DFT results

| Crystal | Symmetry | Case | Method | Lowest optical phonon at the zone centre (negative if imaginary) [cm⁻¹] |
|---|---|---|---|---|
| TiPdGe | P-62m | -1% uniaxial strain along [11-20] | PBEsol | 85.91 |